Simulation summary

Ni₂PdPtSi₂ (space group P4mm, #99), Cu-on-Ni substitution (CuNi), 1-in-8 replacement | DFT-HSE06 | DOS within ~0.4 eV of E_F 0.195 states/eV per atom
NiZr₃Hf₃Sb₂ (space group P31m, #157), neutral Zr monovacancy (VZr), supercell of 27 atoms | DFT-HSE06 | DOS within ~0.4 eV of E_F 0.578 states/eV per atom
Ga₂InY₅ (space group Fmmm, #69), Hg-on-In substitution (HgIn), 1-in-4 replacement | DFT-HSE06 | DOS within ~0.4 eV of E_F 0.636 states/eV per atom
Pd₅Ti₃ (space group P4/mmm, #123), In-on-Ti substitution (InTi) (next to 9 Pd and 5 Ti), dopant: In, 8.33% | DFT-PBEsol | DOS within ~0.4 eV of E_F 0.675 states/eV per atom
PtCaSb (space group Pnma, #62) | vdW-DF | DOS within ~0.4 eV of E_F 0.393 states/eV per atom
L10 AuCu (space group P4/mmm), Cr substituting for Au, 1 in 16 | DFT-PBEsol | DOS within ~0.4 eV of E_F 0.310 states/eV per atom | electron spin polarization in an energy window around E_F -2.53 % | largest on-site spin moment 3.366 μ_B
Sc₃Ge₄ (space group Cmcm, #63) | DFT-r2SCAN | DOS within ~0.4 eV of E_F 0.333 states/eV per atom
beta-wolfram, substitutional Pt (PtW) (12-fold site), 1-in-32 replacement | DFT-HSE06 | DOS within ~0.4 eV of E_F 0.351 states/eV per atom
Cu₃PtSr₂As₄ (space group P4̄m2, #115) | DFT-PBEsol | DOS within ~0.4 eV of E_F 0.384 states/eV per atom
ZrMo2B4 (space group C2/m), W substituting for Mo, 1 in 10 | rev-vdW-DF2 | DOS within ~0.4 eV of E_F 0.363 states/eV per atom
rock-salt cadmium monoxide | r2SCAN+rVV10 | DOS within ~0.4 eV of E_F 0.181 states/eV per atom
Mg₄SrBa₃ (space group P4/mmm, #123), neutral Ba monovacancy (VBa) (14-fold site), supercell of 32 atoms | DFT-PBEsol | DOS within ~0.4 eV of E_F 0.998 states/eV per atom